Calculated properties

C6H22Br4N2Sn (space group P-1) / RS-DDH / computed bandgap energy: 6.58 eV
wurtzite MgTe (space group P63mc), -1.5% uniaxial strain along [11-20] / PBEsol / harmonic mean of the directional hole effective masses: 0.525 mₑ / energy relative to the unstrained structure: 0.776 meV per atom / uniaxial stress (tension positive): -0.492 GPa
Zn2Au2LaIn (space group C2/m, no. 12) / PBEsol (remark: doubtful: it relaxed to a cell whose proportions differ from the given one's by over 8%) / bulk modulus K: 89 GPa
PbGe3Si14C2 (space group Pm, no. 6), +2% biaxial strain parallel to (100), zero out-of-plane strain / PBEsol / computed bandgap energy: 0.00 eV